Computed values

- the gas-phase ion-pair formation e⁻ + SnFBr2 → SnBr2⁺ + F⁻ + e⁻: B2GP-PLYP-D3(BJ)//ωB97X-D3(BJ) (remark: not checked against measurements) thermodynamic threshold energy at 0 K 9.01 eV
- hydroxylated rutile SnO$_2$(110) with 4.7 terminal OH and 4.7 bridging OH per nm², with HF adsorbed, associative (non-dissociative) adsorption at 0.78 nm⁻²: ωB97M-V//r²SCAN+rVV10 (remark: not checked against measurements; partly dissociated, with a bond stretched by over 18%; depends on the slab's thickness) adsorbate binding energy E$_b$ (more negative = stronger binding) -0.65 eV
- cyclo[CCH$_2$CH$_2$CHCHCH$_2$CH$_2$CH](ads) on Ir(211): rev-vdW-DF2 q$_{Bader}$(ads) -0.17 e, change in work function due to adsorption of one adsorbate per 1.09 nm² -1.28 eV, highest harmonic wavenumber of the adsorbate 3003 cm^-1
- formation of [Ni(N$_2$H$_4$)(H$_2$O)$_5$]²⁺ from [Ni(H$_2$O)$_6$]²⁺ and N$_2$H$_4$ in aqueous solution with release of H$_2$O, ligand, in any protonation state: hydrazine: r²SCAN-D4/SMD//B3LYP-D4 with no outer waters (remark: the same calculation in ωB97M-V/SMD missed its lab check; the method's mean absolute error on like measurements is 8.8 log units) log stability constant (log₁₀ K) at 25 °C 7.1
- gaseous Hf(OMe)3, name: trimethoxohafnium: ωB97M-V without VV10//ωB97X-D3(BJ) μ 0.01 D
- vapor-phase ligand metathesis of SnCl$_4$ with BH$_3$ giving SnHCl$_3$ and BH$_2$Cl: PW6B95-D3(BJ)//ωB97X-D3(BJ) (remark: not checked against measurements) heat of reaction ΔH at 298 K -32.3 kJ mol⁻¹
- Hf on In's site with added H near the interface of amorphous Al2O3 on amorphous In3GaZn2O8, 2.4 Å into the amorphous In3GaZn2O8 from interface 1: r2SCAN (remark: one site in one model; shallow levels aren't counted) most stable charge state over the full E$_F$ range of the a-In$_3$GaZn$_2$O$_8$ bandgap 2 e
- Si2 Zr1 (Cmcm, orthorhombic), platinum atom occupying a silicon lattice site, Si 4c site with nearest-neighbor Si at 2.60 Å: RPBE + defect scattering theory (remark: not checked against measurements; may not be converged with the cell's size) direction-averaged residual resistivity per atomic percent in the dilute limit 39.1 μΩ cm per at.%
- a 5-layer stack of MoS2 in AbA BcB CaC BcB CbC stacking, sites lettered from the bottom, anions in capitals: r²SCAN+rVV10 (remark: not checked against measurements) site-averaged electrostatic potential difference φ_5 − φ_4 (layers indexed bottom to top) -7.6 mV, transferred electron density Δn from layer 4 (lower) to layer 5 (upper) 0.10 ×10¹² cm⁻²
- reaction Ni(tmeda)Cl2(g) + [Al(N(CH3)2)3]2(g) → Ni(s) + 2 Al(N(CH3)2)2Cl(g) + tmeda(g) + 2 CH3NCH2(g) + H2(g), tmeda: tetramethylethylenediamine: rev-vdW-DF2 (remark: this method missed its lab check, putting depositions too far uphill) electronic energy change of the reaction, ΔE 3.18 eV, reaction Gibbs energy at 200 °C with all gaseous species at partial pressures of 1 bar -0.76 eV, reaction Gibbs energy at 300 °C with all gaseous species at partial pressures of 1 bar -1.48 eV, reaction Gibbs energy at 400 °C with all gaseous species at partial pressures of 1 bar -2.19 eV
- isolated TiO$_2$(112) slab of 6 cation layers cleaved from bulk anatase (I41/amd), H$_2$O coverage of 4 per 29 Å² on each side: r²SCAN+rVV10 (remark: the same calculation in HSE06 missed its lab check; some molecules are loosely bound and turn easily; sensitive to the arrangement of H; the k-mesh can miss a band edge) ionization energy (IE) from the bulk VBM to the mean vacuum level of the two faces 7.27 eV
- Ru (P6$_3$/mmc, hexagonal), [$\bar{1}$2$\bar{1}$0] step on the (10$\bar{1}$0) surface, monolayer-high step on the unreconstructed (40$\bar{4}$1) vicinal surface, 16.9 Å wide terraces with closely spaced top two planes, PBEsol minimum-energy edge termination with 8-fold coordinated Ru as its least coordinated atom: RPBE on rescaled PBEsol geometries (remark: such dipoles came out smaller than the few measured ones) step dipole moment per repeat unit (positive when it reduces the work function) -0.026 D